Computed values

According to r²SCAN+rVV10 on rev-vdW-DF2 geometries, an ordered monolayer of the thiol C12H26S (R-SH → RS* + ½ H2, R = dodecyl) on clean copper (111) surface (coverage 3.64 molecules nm⁻², 1 per surface cell) (remark: not checked against measurements; without the metal adatoms that real thiolates bind) has a reaction energy per molecule (from the uncoated surface and the gas, negative if favourable) of -2.37 eV. According to rev-vdW-DF2, an ordered monolayer of the alcohol C4H10O (R-OH → RO* + H*, R = butyl, H* on a surface anion) on adsorbate-free α-Al2O3(0001) (coverage 3.41 molecules nm⁻², 2 per surface cell) (remark: not checked against measurements; protons moved, so the layer isn't quite the equation's product; a surface atom has sunk, which raises the work function, and another form may be as low) has a reaction energy per molecule (from the uncoated surface and the gas, negative if favourable) of -2.09 eV and a reaction energy per area (from the uncoated surface and the gas, negative if favourable) of -7.1 eV/nm². According to r²SCAN+rVV10 on rev-vdW-DF2 geometries, an ordered monolayer of the carboxylic acid C13H10O2 (R-COOH → RCOO* + H*, R = biphenyl-4-yl, H* on a surface anion) on bare monoclinic HfO2(-111) (4.58 molecules per nm², 2 per cell) (remark: not checked against measurements) has a reaction energy per molecule (from the uncoated surface and the gas, negative if favourable) of -2.96 eV.